Task: estimate the r2SCAN+rVV10 result for (Ca, W) co-doped monoclinic ZrO2 (P21/c) with 3.12% Ca and 3.12% W on the cation sites (zero pressure, one Zr30CaWO64 SQS) (remark: not checked against measurements).
Answer: mean optical dielectric constant 4.93

Task: estimate the r2SCAN molecular dynamics result for the Sb recoil in gallium antimonide (F-43m) (PKA bonded to 4 Ga, 144-atom supercell, T = 0 K, recoil about 3° off [111] and 68° from the direction to a bonded neighbor, impact parameter 2.3 Å with the Ga atom 4.5 Å ahead, single trajectory at a PKA energy of 11.9 eV).
Answer: number of surviving interstitials, off-site atoms and antisites 2, number of same-species replacements 1 and final PKA displacement 4.5 Å

Q: What does HSE give for Cu(Ga) in ordered Ga0.75Al0.25P (P-43m) (ordered structure, atoms exchanged with the bulk elements) (remark: not checked against measurements)?
A: The defect formation energy with E_F halfway between the VBM and CBM is 1.83 eV, the favoured charge state with the Fermi energy at the middle of the band gap is -2 e, the defect formation energy of the 0 charge state for E_F at the valence band edge is 2.64 eV, the defect formation energy of the -1 charge state for E_F at the valence band edge is 3.12 eV and the defect formation energy of the -2 charge state for E_F at the valence band edge is 4.11 eV.

Task: estimate the detailed balance with unit sticking on rev-vdW-DF2 result for AlHF2 on Al-terminated NiAl(100) (remark: this method missed its lab check on binding energies).
Answer: desorption rate constant at 200 °C, log10(k/s⁻¹) -8.8, desorption rate constant at 300 °C, log10(k/s⁻¹) -4.3 and desorption rate constant at 400 °C, log10(k/s⁻¹) -1.1

Q: What does PBEsol ΔSCF on r2SCAN+rVV10 geometries give for a Si atom (in H8NSi3; bonded to 3 H and N, and to Cu of the surface) of reacted trisilylamine (split into H8NSi3 (on Cu) and H (on Cu)) on adsorbate-free Cu (100) facet (adsorbed at a surface density of 0.99 × 10¹⁴ per cm²) (remark: not checked against measurements; other products may be lower)?
A: The ΔBE(Si 2p3/2) vs. Si bonded to 3 H and N in SiH3(NSi2H6)(g) (adsorbate-free surface work function added) is -1.46 eV.

Q: What does r2SCAN+rVV10 give for the etch step (*N)SiF3 + HF(g) + HF(g) → *NH + HF(g) + SiF4(g) (HF breaking the last Si-N back bond, with a second HF as the proton's relay; once the site has reacted with 2 HF; the site also has a dative bond to *NH2) on amorphous Si3N4 slab bearing 4.3 NH2 and 4.3 NH per square nanometer of surface (Si site with initial bond lengths Si–F 1.61, 1.61 and 1.63 Å, Si–N 1.73 and 2.15 Å, cleavage of the 1.73 Å bond, 1.16 nm² surface cell) (remark: not checked against measurements; its edge-sharing tetrahedra may be unusually reactive; one patch of a glass that a learned potential made; one site of one small amorphous model; the surface is metastable, as it has a lower form)?
A: The net energy change from isolated reactants to isolated products is -0.49 eV.

Q: What does r²SCAN give for F-decorated O vacancy near the interface of amorphous HfO2 on amorphous SiO2 (in the amorphous SiO2, 5.5 Å away from interface 1) (remark: one site in one model; not checked against measurements)?
A: The defect passivation energy, F2 molecule reference, mid-gap Fermi level of amorphous HfO2 (negative = energy released) is -3.45 eV and the energy of reaction for passivation from HF with 1/2 H2 given off, Fermi energy at midgap of amorphous HfO2 (negative = exothermic) is -0.64 eV.

Q: What does ωB97X-D3(BJ) give for the gas-phase protolysis WOCl3I + HI → WOCl2I2 + HCl?
A: The interatomic distance R(W-I) of the newly created bond in the first product is 2.63 Å, the Mayer bond order of the new W-I bond in the first product is 1.11, the Hirshfeld stockholder charge on the first product's tungsten atom is 0.58 e, the H-Cl distance (new bond, second product) is 1.28 Å and the Mayer bond order of the new H-Cl bond in the second product is 0.99.

Q: What does r²SCAN give for Al on Ti's site next to interstitial H in rutile TiO2 (P42/mnm) (charge 0, atom: O with 1 H at 0.98 Å, 1 Al at 1.95 Å and 2 Ti at 2.15 to 2.16 Å, 1.0 Å from the defect)?
A: The QTAIM atomic charge of O in the ground state is -1.39 e and the defect-induced change in the Bader charge on oxygen is -0.22 e.

Task: estimate the rev-vdW-DF2//r2SCAN+rVV10 result for the removal of one surface atom as SiI3(g) on I-substituted H/4H-SiC(000-1) (one H atop each outermost C, 12.2 H per nm² replaced) (0.98 nm² supercell) (remark: not checked against measurements; a rebuilt layer, which a real surface needn't reach; an upper bound; on the hexagonally stacked one of this polytype's two terraces).
Answer: lowest removal energy found among the sites, with any ligands supplied by the surface 4.02 eV

Task: estimate the DD-r2SCAN result for the (Cu(Zn)–Al(Zn)) defect complex in B4 zinc oxide (charge-state-specific ground-state geometry) (remark: its two charges lie on unlike sites or axes; not checked against measurements).
Answer: charge-state transition level (+/0) referenced to the VBM 2.96 eV, pressure coefficient of the (+1/0) transition level relative to the valence band maximum 1 meV/GPa and pressure coefficient of the (+1/0) transition level relative to the conduction band, as depth below the CBM 14 meV/GPa

Q: What does r2SCAN on HSE06 geometries give for Ni on B's site in BN (F-43m) (charge -1, spin 1, about Cs symmetry, nucleus: N with 3 B at 1.50 to 1.51 Å and 1 Ni at 1.82 Å, 1.82 Å from the atom with the most spin, mean of 2 alike) (remark: in a test radical the isotropic part was over 25% off the all-electron value)?
A: The ¹⁴N isotropic hyperfine coupling constant is 6.86 MHz and the axial part b of the ¹⁴N hyperfine interaction (A∥ = a_iso + 2b) is 3.82 MHz.

Q: What does rev-vdW-DF2 give for the band of the Si-O stretch of O bonded to Hf and Si (mixed with the Hf-O stretch of O bonded to Hf and Si; one mode per cell) at the reacting site before the step O-HfCl3* + O → O-HfOCl2* + Cl (earlier: HfCl4 binds at O-H and loses Cl as HCl) on (101) surface of α-cristobalite SiO2 with 4.9 Q³ silanols/nm² (1.6 nm² surface cell)?
A: The mean bond length ⟨r⟩ of the stretching bonds is 1.631 Å.

Task: estimate the PBE0-D3(BJ)/SMD//B3LYP-D4 with no outer waters result for the complexation equilibrium [VO(H2O)5]²⁺ + C2H6O7P2²⁻ ⇌ [VO(C2H6O7P2)(H2O)3] + 2 H2O in water (ligand, in any protonation state: 1-hydroxyethane-1,1-diphosphonate) (remark: the same calculation in ωB97M-V/SMD missed its lab check; the method's mean absolute error on like measurements is 10.0 log units).
Answer: log K for binding at 25 °C 21.1

Task: estimate the RPBE//r2SCAN+rVV10 result for the reaction HfCl4 → HfCl3* + Cl* (dissociative adsorption) on bare Si(100) showing the p(2×2) buckled-dimer structure (1.18 nm² supercell) (remark: not checked against measurements; a more strongly bound state lies off this path).
Answer: pre-reaction adsorption energy, negative when bound -0.21 eV

Q: What does HSE06 on r2SCAN geometries give for an O atom (bonded to 1 In and 2 Ga; 3.34 Å from the defect) at an O vacancy holding two H (charge +2; as one H on metal and a hydroxyl; the missing O was bonded to 3 Ga; nearest metals Ga at 1.9 Å, Ga at 2.2 Å, Ga at 2.3 Å, In at 3.5 Å and Ga at 3.7 Å) in amorphous In-Ga mixed oxide with a molar In-to-Ga ratio of 1:5 (remark: such values missed their lab check; a learned potential made the glass)?
A: The C_Q (e²qQ/h) of ¹⁷O is 3.87 MHz.

Q: What does DD-PBE0 on HSE06 geometries give for Ru(Zr) in monoclinic zirconia (P21/c) (charge 0, spin 1, about C1 symmetry, nucleus: Zr with 7 O at 2.05 to 2.26 Å, 3.17 Å from the atom with the most spin)?
A: The N↑ − N↓ in the atom's Voronoi cell is 0.002 electrons.

Task: estimate the rev-vdW-DF2 result for the reaction CHOH* → COH* + H* on Al/Cu-terminated η2-CuAl(001) (axes b < c < a).
Answer: breaking C-H bond distance at the TS 1.92 Å, abs(ν_imag) at the TS, rigid slab 700 1/cm, net Bader charge on the adsorbate in the activated complex -1.53 e and ZPE correction to the forward barrier -0.16 eV

Task: estimate the HSE result for H_i in a-In-Al-O (In:Al = 2:1) (remark: a learned potential made the glass; not checked against measurements).
Answer: std. dev. over sites of the lowest single-hop barrier for the proton to move to another O, charge +1 0.20 eV

Q: What does PBE0-D3(BJ)/SMD//B3LYP-D4 give for the Ge-Ge bond oxidation of GeH(GeH3)2-GeH3 (germanium cluster model) by H2O2 with HCl in aqueous solution (3 additional explicit water molecules, 1 M preassociated etchant, single-step oxidation) (remark: this method missed its lab check; the change with temperature is unreliable; ωB97M-V's barriers for Ge and SiGe are far above those from measured etch rates)?
A: The log10(k_Eyring/s⁻¹) per bond at 80 °C with 1 mol/L pre-associated etchant is -8.1.

Q: What does r²SCAN give for a •N≡Al2Ga dangling bond with the N replaced by O, near the interface of Si3N4 on polar-face Al0.25Ga0.75N (1.0 Å from the Si3N4/N-face Al0.25Ga0.75N(000-1) interface (interface 2), on the Al0.25Ga0.75N side) (remark: one site in one model; shallow levels aren't counted)?
A: The thermodynamically stable charge state for all Fermi levels in the Al0.25Ga0.75N gap is 0.00 e.

Task: estimate the DD-RSH-CAM result for Pd on B's site in cubic BAs (F-43m).
Answer: nearest-neighbour Pd–As distance, charge state 0 2.28 Å, Pd dopant offset from the lattice site at q = 0 0.22 Å, nearest-neighbour Pd–As distance, charge state -1 2.27 Å and Pd dopant offset from the lattice site at q = -1 0.12 Å

Task: estimate the rev-vdW-DF2 result for Sc in place of one Nb atom in the top plane of the Nb(110) surface (remark: this method missed its lab check on pure metals).
Answer: formation energy of substitutional Sc on the Nb site (referenced to the elemental solids) -0.35 eV and energy of segregation from the corresponding site 4.6 Å deep to this site (negative if favorable) -0.95 eV

Task: estimate the RPBE//rev-vdW-DF2 result for the reaction Ir(EtCp)(chd)(g) + 7/2 N2H4(g) → Ir(s) + C6H6(g) + 7 HCN(g) + 9 H2(g) (chd: 1,3-cyclohexadiene) (remark: this method missed its lab check, putting depositions too far uphill).
Answer: reaction energy without zero-point or thermal corrections 6.49 eV, ΔG_rxn (200 °C, each gas at 1 bar) -4.35 eV, ΔG_rxn (300 °C, each gas at 1 bar) -6.10 eV and ΔG_rxn (400 °C, each gas at 1 bar) -7.88 eV